Computed values

Q: What does r2SCAN+rVV10 give for the halfway point between AbBcBbA BcCaCcB and AbBcBbA CaAbAaC stacking in a parallel bilayer of WSi$_2$N$_4$ (under a vertical pressure of 1 GPa, sites lettered from the bottom, anions in capitals) (remark: not checked against measurements)?
A: The energy (enthalpy) relative to AbBcBbA BcCaCcB stacking is 16.28 meV per unit cell and the interlayer separation measured between the facing planes of atoms is 2.986 Å.